{"formula": "HfCp2Me2 adsorbed on bare Cu(111)", "case": "molecular adsorption, coverage 1.14 nm⁻²", "xc": "r2SCAN+rVV10", "remark": "this method missed its lab check", "adsorption energy (negative if bound) [eV]": -0.93}